First-principles data

InAuSe2 (P-42_1m) was studied in r2SCAN+rVV10 shifted to the HSE06 gap, where its long-wavelength index of refraction equals 2.76, its optical permittivity ε_opt equals 7.60, its n(589 nm) equals 3.06, its optical anisotropy Δn in the long-wavelength limit equals 0.015, its birefringence at a wavelength of 589 nm equals 0.104 and its direct absorption onset at α = 1 μm⁻¹ equals 2.62 eV. Rh2CaSr2 (Immm) was studied in r2SCAN, where its mean imaginary dielectric constant ε₂ due to interband transitions at wavelengths of 800 to 2500 nm equals 16. Within r2SCAN+U, Co2CaBa2O6 (R-3m) is found to have a mass density of 4.79 g/cm^3. BiYBa2O6 (C2/m) was studied in r2SCAN, where its EFG tensor eigenvalue Vzz for Bi equals 0.85 ×10²¹ V/m², its electric field gradient asymmetry η at the bismuth nucleus equals 0.83, its Bi quadrupolar coupling magnitude equals 8.65 MHz and its highest Bi NQR frequency equals 1.36 MHz. Within r2SCAN, CuPt2Co (R-3m) is found to have an electron occupation of the 3d subshell per cobalt atom of 7.7, an occupied Co 3d band centre relative to EF of -2.56 eV, an electron occupation of the 5d subshell per platinum atom of 9.0, an occupied Pt 5d band centre relative to EF of -3.84 eV, an electron occupation of the 3d subshell per copper atom of 9.8 and an occupied Cu 3d band centre relative to EF of -2.58 eV. Within r2SCAN+rVV10, C6H18I4N2Pb (P21/c) is found to have an atomic volume of 13.5 A^3/atom. NiCo2Ca4C5 (C2/m) was studied in r2SCAN, where its ρλ product along the least favorable axis equals 665 ×10⁻¹⁶ Ω m². NpNdO4 (R-3m) was studied in HSE06 (remark: 4f levels left out), where its theoretical energy gap equals 2.34 eV. Within r2SCAN+rVV10, La3CBi (Pm-3m) is found to have a mean net atomic charge of La from Bader analysis of 1.28 e, a mean net atomic charge of C from Bader analysis of -2.01 e and a mean net atomic charge of Bi from Bader analysis of -1.82 e. Within r2SCAN, Ni6HfGe4 (P-6m2) is found to have a free-carrier plasma frequency of 2.87 eV, a vF,rms of 2.42 ×10⁵ m/s, a ρ0λ product of 17.2 ×10⁻¹⁶ Ω m², a minimum plasma frequency of 2.77 eV, a highest plasma frequency ωp in any direction of 3.07 eV and a resistivity × MFP along the best axis of 14.1 ×10⁻¹⁶ Ω m². Within r2SCAN, In4AgIr (I4/mcm) is found to have a shear modulus of 21.7 GPa, a Young's modulus E of 60.2 GPa, a Poisson's ratio (μ) of 0.39, a mass density of 9.91 g/cm^3, a bulk modulus of 87.2 GPa and an elastic anisotropy (universal index) of 0.26. HfCoCuS4 (Imma) was studied in r2SCAN, where its sulfur 3p band centre (filled states only, valence band top at zero) equals -3.77 eV.